DFT results

Crystal, Space group, System, Theory, Remark, Result
Ba₆Pt₂Au, P3̄1m, -, HSE06, -, electronic DOS in a window of about ±0.2 eV centered on the Fermi energy 0.577 states/eV per atom
Nb₃WMo₂, Imma, "(001) face, 6.8-Å-thick slab", HSE06, -, computed band-gap energy 0.00 eV
Sr₂NiO₃Cl, P4/nmm, "(100) face, 5.7-Å-thick slab", LDA, -, electron work function 4.30 eV
HfZrNi₄, F4̄3m, "neutral V_Ni, 24-atom simulation cell", MS-B86bl, -, electronic DOS in a window of about ±0.4 eV centered on the Fermi energy 0.866 states/eV per atom
Ti₂HfNb₂C₅, R3m, "neutral V_Hf, 40-atom cell, μi = μi(pure element)", HSE06, doubtful: it includes the strain energy of another functional's geometry, E_f 8.31 eV
NbMo3Se4Te4, P3m1, -, rVV10, -, electronic DOS in a window of about ±0.4 eV centered on the Fermi energy 0.362 states/eV per atom; GH 25.42 GPa; polycrystalline Young's modulus (Hill) 63.86 GPa; elastic stiffness constant C11 124.9 GPa; elastic stiffness constant C12 37.16 GPa; elastic stiffness constant C13 13.85 GPa
HfTiS₄, C2/m, -, PET-MAD-S 1.6+D3(BJ) (machine-learned potential), -, ΔEf -1.74 eV per atom
Mg6IrPd2, P-3m1, "neutral Mg vacancy (next to 3 Ir, 7 Mg and 4 Pd), 36-atom cell", r2SCAN, -, average outward breathing displacement of the defect's nearest neighbours -0.204 Å; maximum change in position of a host atom 2.785 Å